Q: What does r2SCAN give for Ga₅P₃Se₂S (No. 25)?
A: The mean Bader charge (Ga) is 1.00 e, the mean Bader charge (P) is -0.90 e, the mean Bader charge (Se) is -0.72 e and the mean Bader charge (S) is -0.87 e.

Task: estimate the r2SCAN result for Mn₅CrNb₂B₂ (No. 127).
Answer: states at the Fermi level per eV per atom of its element (Nb 4d) 0.61, states at the Fermi level per eV per atom of its element (Cr 3d) 0.65, states at the Fermi level per eV per atom of its element (Mn 3d) 0.60 and states at the Fermi level per eV per atom of its element (B 2p) 0.14

Task: estimate the r2SCAN+rVV10 result for C₂H₁₀GaN (No. 15).
Answer: elastic constant (C11) 15.8 GPa, elastic constant (C12) 8.3 GPa, elastic constant (C13) 3.1 GPa, elastic constant (C22) 13.3 GPa, elastic constant (C23) 3.7 GPa and elastic constant (C33) 15.7 GPa

Task: estimate the HSE06 result for HfCu₂Rb₂Se₄ (No. 12).
Answer: calculated band gap 0.64 eV

Q: What does r2SCAN give for ScRh4Ga3 (R-3m)?
A: The shear modulus is 81.1 GPa, the Young's modulus is 214 GPa, the Poisson ratio is 0.32, the density is 9.77 g/cm³, the hydrostatic bulk modulus is 195 GPa and the universal anisotropy index is 0.05.

Task: estimate the r2SCAN+rVV10 result for Bi₅MnPr₃ (No. 193).
Answer: states at the Fermi level per eV per atom of its element (Pr 5d) 0.32, states at the Fermi level per eV per atom of its element (Mn 3d) 0.19, states at the Fermi level per eV per atom of its element (Bi 6s) 0.014 and states at the Fermi level per eV per atom of its element (Bi 6p) 0.40

Q: What does r2SCAN+rVV10 give for PmSeCl (No. 11)?
A: The distance to the next valence band is 0.36 eV.

Q: What does r2SCAN give for AlRh₄Mn₃ (No. 47)?
A: The field gradient Vzz (Al) is -0.69 ×10²¹ V/m², the field gradient's asymmetry (Al) is 0.14, the quadrupole coupling size (Al) is 2.43 MHz and the highest NQR line (Al) is 0.726 MHz.

Task: estimate the r2SCAN result for Co2Ni (C2/m).
Answer: field gradient Vzz (Ni) 0.18 ×10²¹ V/m², field gradient's asymmetry (Ni) 0.02, quadrupole coupling size (Ni) 0.692 MHz and highest NQR line (Ni) 0.346 MHz

Task: estimate the r2SCAN result for RbGaH₂P₂O₆ (No. 186).
Answer: field gradient Vzz (Rb) -1.44 ×10²¹ V/m², field gradient's asymmetry (Rb) 0.00, quadrupole coupling size (Rb) 4.65 MHz, highest NQR line (Rb) 2.33 MHz, field gradient Vzz (Ga) 1.46 ×10²¹ V/m² and field gradient's asymmetry (Ga) 0.00

Task: estimate the r2SCAN+U result for Co₅V₂O₁₂H₄ (No. 12).
Answer: formation energy -1.62 eV/atom

Q: What does r2SCAN+rVV10 give for C₈H₁₂MgN₂O₈ (No. 14)?
A: The bulk over shear modulus is 1.82, the longitudinal sound speed is 5.56 km/s, the transverse sound speed is 3.13 km/s, the mean sound speed is 3.48 km/s, the Debye temperature is 517 K and the minimum lattice thermal conductivity is 1.6 W/(m K).

Task: estimate the r2SCAN result for BiAuPd₄ (No. 12).
Answer: plasma frequency 4.88 eV, rms Fermi velocity 5.99 ×10⁵ m/s, resistivity times mean free path 13.3 ×10⁻¹⁶ Ω m², lowest plasma frequency 4.10 eV, highest plasma frequency 5.32 eV and resistivity times mean free path along best axis 10.8 ×10⁻¹⁶ Ω m²

Q: What does r2SCAN+rVV10 give for Tl₂RbCsCl₈ (No. 82)?
A: The quadrupole coupling size (Rb) is 0.959 MHz and the highest NQR line (Rb) is 0.479 MHz.

Task: estimate the r2SCAN result for Pu₃B₂N₄ (No. 71).
Answer: formation energy -1.41 eV/atom

Q: What does r2SCAN give for Ba₈Ge₂Si (No. 12)?
A: The bulk modulus is 17 GPa.

Q: What does r2SCAN+U give for Ca5Cr3O13 (P1)?
A: The volume is 13.5 Å³/atom.

Q: What does r2SCAN give for InAg₆Sb (No. 123)?
A: The permittivity at 633 nm (ε1) is -12 and the permittivity at 633 nm (ε2) is 14.

Task: estimate the r2SCAN result for Al₆Ni₅Mg (No. 65).
Answer: unscreened plasma energy of free electrons 5.44 eV, least unscreened plasma energy over polarisations 5.08 eV, lowest plasmon 17.25 eV, sunlight absorbed by an opaque piece 41 %, daylight through a 10 nm film 24 % and width of hyperbolic range 0.00 eV

Q: What does r2SCAN give for ZnCuBa (No. 194)?
A: The interband ε2 (0.5 eV) is 34, the interband ε2 (0.75 eV) is 33, the interband ε2 (1 eV) is 39, the interband ε2 (1.25 eV) is 29, the interband ε2 (1.5 eV) is 15 and the interband ε2 (2 eV) is 9.1.

Q: What does r2SCAN give for LaAu2(SO4)4 (C2/m)?
A: The elastic constant (C11) is 61.9 GPa, the elastic constant (C12) is 24.2 GPa, the elastic constant (C13) is 13.7 GPa, the elastic constant (C22) is 124 GPa, the elastic constant (C23) is 39.8 GPa and the elastic constant (C33) is 68.4 GPa.

Q: What does HSE06 give for PdCuRbF₅ (No. 74)?
A: The calculated least direct gap is 2.32 eV.

Task: estimate the r2SCAN result for YHoO₂Te (No. 11).
Answer: formation energy -3.29 eV/atom

Task: estimate the r2SCAN result for Ta₃LaO₉ (No. 62).
Answer: electron effective mass 1.30 m_e

Task: estimate the r2SCAN+rVV10 result for PdLaBr (No. 164).
Answer: electrons per atom (filled shells, La 5d) 1.8, band centre from the valence band top (filled shells, La 5d) -2.83 eV, electrons per atom (filled shells, La 4f) 0.2, band centre from the valence band top (filled shells, La 4f) -2.43 eV, electrons per atom (filled shells, Pd 4d) 9.3 and band centre from the valence band top (filled shells, Pd 4d) -2.93 eV

Task: estimate the r2SCAN+rVV10 result for Ag₃K₃As₂ (No. 166).
Answer: nearest neighbours (Ag–As) 2.55 Å, nearest neighbours (K–As) 3.27 Å and nearest neighbours (K–K) 3.77 Å

Task: estimate the r2SCAN result for Al₇Ba₂Ge (No. 115).
Answer: resistivity times mean free path along worst axis 130 ×10⁻¹⁶ Ω m²

Q: What does r2SCAN give for NaCl-type TbP?
A: The states at the Fermi level per eV per atom of its element (Tb 5d) is 0.076 and the states at the Fermi level per eV per atom of its element (P 3p) is 0.084.

Q: What does r2SCAN give for YCo2SnC (Cmcm)?
A: The mean Bader basin volume (Y) is 14.5 Å³, the mean Bader basin volume (Co) is 14.0 Å³, the mean Bader basin volume (Sn) is 20.7 Å³ and the mean Bader basin volume (C) is 13.1 Å³.

Q: What does r2SCAN+rVV10 give for Y5GeTe5 (C2/m)?
A: The calculated band gap with spin-orbit coupling is 0.00 eV.

Task: estimate the r2SCAN result for UPaCs₂O₆ (No. 225).
Answer: energy above hull 3 meV/atom, cohesive energy 6.23 eV/atom, density 8.06 g/cm³ and formation energy with spin-orbit coupling -3.224 eV/atom

Task: estimate the r2SCAN+rVV10 result for NbSbF₁₀ (No. 2).
Answer: bulk over shear modulus 1.65, longitudinal sound speed 2.64 km/s, transverse sound speed 1.53 km/s, mean sound speed 1.69 km/s, Debye temperature 208 K and minimum lattice thermal conductivity 0.54 W/(m K)